At the PET-OMAD-S (machine-learned potential) level, Sc3Bi2Se [Immm, no. 71] shows a volume per atom of 24.0 A^3/atom.
According to SCAN, ordered Sr0.25Ba0.75S [P4/mmm, no. 123] has a formation energy from the elements of -2.43 eV per atom.